compound; case; method; remark; a_iso(²⁷Al) [MHz]; ²⁷Al anisotropic hyperfine constant b (A∥ = a + 2b) [MHz]
sapphire (alumina); Sb-for-Al substitution (Sb_Al), charge +1, spin 1/2, about C3 symmetry, nucleus: Al with 6 O at 1.83 to 2.03 Å, 2.86 Å from the atom with the most spin; HSE06; "this charge is never the stable one; the isotropic part lacks core polarization"; -2.51; 0.34